{"formula": "Cl2 on clean Pd(111)", "case": "coverage 0.95 per nm², reacted: split into 2 × Cl (on Pd), 1 Cl-Cl bond opened", "xc": "r²SCAN+rVV10", "net Bader charge on the adsorbate's original atoms [e]": -0.80, "work function change on adsorption [eV]": 0.12}
{"formula": "isolated slab with 8 metal-atom layers built from bulk ferroelectric Pca21 HfO2 in the (011) orientation", "case": "4 adsorbed H2O per face in a 37 Å² cell, negative face given 1 H⁺ taken from the positive face, polar direction c", "xc": "PBEsol on r²SCAN+rVV10 geometries", "remark": "not checked against measurements; some molecules are loosely bound and turn easily; sensitive to the arrangement of H", "vacuum level at the polarization's positive face minus that at its negative face [eV]": 0.73}
{"formula": "gas-phase proton-transfer reaction MoOCl3I + HI → MoOCl2I2 + HCl", "xc": "ωB97X-D3(BJ)", "reaction entropy at 298 K and 1 bar [J/(mol K)]": 3.4, "zero-point contribution to the reaction enthalpy [kJ/mol]": 1.3}
{"formula": "hafnium zirconium oxide HfZrO4", "sg": "Pc", "case": "Sr–Ti complex (Sr_Hf–Ti_Hf), polar orthorhombic phase, Hf and Zr in alternate (001) planes, charge -2, atom: Ti with 7 O at 1.79 to 2.57 Å, part of the defect", "xc": "r²SCAN ΔSCF", "remark": "such values missed their lab check, which had only other elements", "core-level Ti 2p binding-energy shift (relative to Ti on Hf's site at charge 0) [eV]": -0.53, "initial-state part of the Ti 2p shift (relative to Ti on Hf's site at charge 0) [eV]": -0.69, "final-state (screening) part of the Ti 2p shift (relative to Ti on Hf's site at charge 0) [eV]": 0.16}
{"formula": "silicon adatom on a single layer of WSi2N4 in vacuum, with no substrate", "xc": "HSE", "most stable charge with Fermi level in mid gap [e]": 0.00, "highest stable charge [e]": 1, "lowest stable charge [e]": -1}
{"formula": "Al2O3/Si(001)", "case": "O atom (bonded to 1 H at 0.99 Å and 2 Al at 1.78 to 1.79 Å; bonded to the added H; 2.1 Å into the amorphous Al2O3 from the interface) at interstitial H (charge +1; 1.5 Å into the amorphous Al2O3 from the interface) in a stack", "xc": "PBEsol ΔSCF on HSE06 geometries", "remark": "atoms' shifts narrowly missed their lab check; one small model of the interface", "core-level O 1s binding-energy shift (relative to the same atom without the defect) [eV]": 3.65, "initial-state part of the O 1s shift (relative to the same atom without the defect) [eV]": 3.20, "final-state (screening) part of the O 1s shift (relative to the same atom without the defect) [eV]": 0.45}
{"formula": "a-In-Ga-O (cation ratio In:Ga = 1:1)", "case": "O atom (bonded to 1 In and 2 Ga; 3.38 Å from the defect) at interstitial H (charge +1; as a hydroxyl; nearest metals In at 2.5 Å, In at 2.6 Å, In at 2.7 Å, Ga at 2.8 Å and Ga at 2.8 Å)", "xc": "HSE06 on r²SCAN geometries", "remark": "such values missed their lab check; a learned potential made the glass; includes a lasting rearrangement of the glass", "quadrupole coupling C_Q of ¹⁷O [MHz]": 7.07}
{"formula": "Ti5Si3", "sg": "P63/mcm", "case": "Fe on Ti's site, the lowest of the inequivalent sites", "xc": "r²SCAN", "magnetic moment of Fe [μB]": 2.20, "relaxation volume [Å³]": -6.7, "shortest Fe-Ti distance [Å]": 2.52, "shortest Fe-Si distance [Å]": 2.56}
{"formula": "amorphous indium gallium zinc oxide with an atomic ratio of In:Ga:Zn = 5:1:6", "case": "O atom (bonded to 1 In and 3 Zn; 3.04 Å from the defect) at interstitial H (charge +1; as a hydroxyl; nearest metals Zn at 2.5 Å, Zn at 2.5 Å, Zn at 2.5 Å, Zn at 2.6 Å and Zn at 2.8 Å)", "xc": "HSE06 on r²SCAN geometries", "remark": "such values missed their lab check; a learned potential made the glass; includes a lasting rearrangement of the glass", "quadrupole coupling C_Q of ¹⁷O [MHz]": -1.36}
{"formula": "amorphous indium gallium zinc oxide with an atomic ratio of In:Ga:Zn = 2:3:1", "case": "O atom (bonded to 3 Ga at 1.81 to 2.11 Å), no defects, quench #7", "xc": "HSE06 on r²SCAN geometries", "remark": "such values missed their lab check; a learned potential made the glass", "quadrupole coupling C_Q of ¹⁷O [MHz]": 5.58}
{"formula": "zinc-blende GaAs", "sg": "F-43m", "case": "O on As's site next to S on As's site, charge +1, spin 1/2, about Cs symmetry, nucleus: As with 4 Ga at 2.45 to 2.46 Å, 6.23 Å from the atom with the most spin, mean of 2 alike", "xc": "r²SCAN on HSE06 geometries", "remark": "this charge is never the stable one", "net spin on the atom (in its Voronoi cell) [electrons]": 0.019}
{"formula": "a-In-Ga-O (cation ratio In:Ga = 1:5)", "case": "O atom (neighbours Ga at 1.90 Å (which has 4 O), Ga at 1.93 Å (4 O), Ga at 2.12 Å (5 O), In at 2.20 Å (6 O)), non-defective cell, melt-quench realization 7, spectrum broadened by 1 eV, photon energies calibrated using the experimental ZnO peak", "xc": "r²SCAN with half a core hole", "remark": "not checked against measurements; a learned potential made the glass", "peak cross-section of the O K-edge absorption (1st of 2 peaks) [Mb]": 1.21, "peak cross-section of the O K-edge absorption (2nd of 2 peaks) [Mb]": 1.12}
{"formula": "B diffusion along the Σ5(310)[001] STGB in fcc Rh", "xc": "GGA-PBEsol", "remark": "the same calculation in r2SCAN missed its lab check", "segregation energy from its most stable site in bulk Rh (negative if bound) [eV]": -1.28}
{"formula": "α-cristobalite SiO2(101) with a single-silanol density of 4.9 nm⁻²", "case": "band of the symmetric Ru-C stretch of CH bonded to two C and Ru (one mode per cell) at the reacting site before the step O-Ru(C5H5)* + H2O → O-Ru(OH)* + CpH (earlier: RuCp2 binds at O-H and loses Cp as CpH), 1.6 nm² surface cell", "xc": "rev-vdW-DF2", "mean length of the stretching bonds [Å]": 2.127}
{"formula": "Si vacancy near the SiO2/4H-SiC(1-100) interface", "case": "4H-SiC side of interface 1, depth 2.8 Å, site with 4 C neighbors", "xc": "HISS", "remark": "one site in one model; the defect moves or rebonds away from this site; the same calculation in HSE06 missed its lab check", "effective correlation energy U (charge +1) [eV]": 1.07, "effective correlation energy U (charge 0) [eV]": -0.53, "effective correlation energy U (charge -1) [eV]": 0.89}
{"formula": "carbon substituting for oxygen together with added hydrogen near the amorphous HfO2/amorphous InGaZn4O7 interface", "case": "in the amorphous InGaZn4O7, 3.7 Å away from interface 1", "xc": "HSE", "remark": "one site in one model; one charge is only metastable; the passivant doesn't stay bonded at the defect; includes a wider rearrangement of the stack; an unsure charge correction; this method missed its lab check", "transition level above valence band of amorphous InGaZn4O7 (+5/+4) [eV]": 5.12}
{"formula": "amorphous Ga-Zn oxide (Ga:Zn = 2:1)", "case": "Zn atom (bonded to 4 O; 3.00 Å from the defect) at an O vacancy with one H 2.2 Å away (charge -1; as H on metal; the missing O was bonded to 2 Ga and 1 Zn; the metals nearest to the vacant site are Ga at 1.2 Å, Zn at 1.9 Å, Ga at 2.4 Å, Ga at 2.7 Å and Zn at 3.1 Å)", "xc": "HSE06 on r²SCAN geometries", "remark": "such values missed their lab check; a learned potential made the glass; metals trap two of the electrons", "quadrupole coupling C_Q of ⁶⁷Zn [MHz]": -17.4}
{"formula": "a-In-Ga-O (cation ratio In:Ga = 2:1)", "case": "Ga atom (bonded to 4 O; 3.61 Å from the defect) (the lower in coupling of 2 such) at an O vacancy holding two H (charge +2; as one H on metal and a hydroxyl; the missing O was bonded to 4 In; nearest metals In at 2.1 Å, In at 2.2 Å, In at 2.5 Å, In at 2.6 Å and Ga at 3.6 Å)", "xc": "r²SCAN", "remark": "such values missed their lab check; a learned potential made the glass", "quadrupole coupling C_Q of ⁷¹Ga [MHz]": 22.1, "field-gradient asymmetry η": 0.09}
{"formula": "amorphous indium gallium zinc oxide with an atomic ratio of In:Ga:Zn = 4:1:1", "case": "O atom (bonded to 2 In and 1 Ga; 3.29 Å from the defect) at an O vacancy (charge 0; the missing O was bonded to 3 In; nearest metals In at 1.5 Å, In at 2.3 Å, In at 2.8 Å, In at 3.8 Å and In at 3.9 Å)", "xc": "r²SCAN", "remark": "such values missed their lab check; a learned potential made the glass; includes a lasting rearrangement of the glass", "quadrupole coupling C_Q of ¹⁷O [MHz]": 5.61, "field-gradient asymmetry η": 0.12}
{"formula": "amorphous indium gallium zinc oxide with an atomic ratio of In:Ga:Zn = 1:2:1", "case": "Ga atom (bonded to 4 O; to 5 O without the defect; 2.38 Å from the defect) at interstitial H (charge +1; as a hydroxyl; nearest metals Ga at 2.3 Å, Ga at 2.4 Å, In at 2.8 Å, Ga at 2.9 Å and In at 3.0 Å)", "xc": "r²SCAN", "remark": "such values missed their lab check; a learned potential made the glass; includes a lasting rearrangement of the glass", "quadrupole coupling C_Q of ⁷¹Ga [MHz]": 9.8, "field-gradient asymmetry η": 0.19}
{"formula": "In on Si's site near the interface of SiO2 on Si0.75Ge0.25(001) strained to Si", "case": "3.5 angstroms inside the Si0.75Ge0.25 from interface 1", "xc": "HSE", "remark": "one site in one model; one charge is only metastable; this method missed its lab check", "transition level above valence band of Si0.75Ge0.25 (0/-1) [eV]": -0.05}
{"formula": "pristine RuAl(110)", "case": "N atom (bonded to 2 C and Zr, and to Ru of the surface; one of 2 alike) of intact adsorbed ZrCp(NMe2)3, adsorption density 1.00 nm⁻²", "xc": "r²SCAN ΔSCF on r²SCAN+rVV10 geometries", "remark": "not checked against measurements", "core-level N 1s binding-energy shift (relative to N bonded to 2 C and Zr in gaseous ZrCp(NMe2)3, a mean over 3 such atoms, after adding the adsorbate-free surface's work function) [eV]": 0.61, "initial-state part of the N 1s shift (relative to N bonded to 2 C and Zr in gaseous ZrCp(NMe2)3, a mean over 3 such atoms, after adding the adsorbate-free surface's work function) [eV]": 2.74, "final-state (screening) part of the N 1s shift (relative to N bonded to 2 C and Zr in gaseous ZrCp(NMe2)3, a mean over 3 such atoms, after adding the adsorbate-free surface's work function) [eV]": -2.13}
{"formula": "tetragonal rutile SnO2", "case": "Rh on the Sn site, charge 0, spin 1/2, about D2h symmetry, nucleus: Rh with 6 O at 1.97 to 2.01 Å, part of the defect and with the most spin", "xc": "DD-PBE0 on HSE06 geometries", "remark": "transition-metal guests' couplings missed their lab check; the orbital term is left out, and may be large", "isotropic ¹⁰³Rh hyperfine coupling a [MHz]": 42.3, "axial ¹⁰³Rh hyperfine coupling b (A∥ = a + 2b) [MHz]": 23.5}
{"formula": "GaN(10-10) passivated with one NH2 group per top-layer Ga and one H atom per top-layer N", "case": "reaction N-H* + TiCl4 → N-TiCl3* + HCl (first ligand exchange), cell area 0.99 nm²", "xc": "r²SCAN+rVV10", "remark": "this method missed its lab check on barriers; a higher saddle may lie on the way", "activation barrier (from the adsorbed state) [eV]": 0.96, "transition-state energy (relative to the separated reactants) [eV]": -0.95, "reverse barrier (from an intermediate) [eV]": 0.70, "overall barrier (largest rise from any state to a later one, desorption included) [eV]": 1.23}